Simulation summary

Calculations on a single Cu adatom on Cu(100) with Mn in a quarter of its top layer with DFT (PBEsol) (remark: the same calculation in r2SCAN+rVV10 missed its lab check on metal adatoms; the added element's arrangement is assumed) yield an adatom adsorption energy E_ads (gas-phase atom as zero, negative if bound) of -3.415 eV.
Calculations on a single Co adatom on Ru(0001) under 1.5% of biaxial tension with DFT (PBEsol) (remark: the same calculation in r2SCAN+rVV10 missed its lab check on metal adatoms) yield an adatom adsorption energy E_ads (gas-phase atom as zero, negative if bound) of -4.881 eV.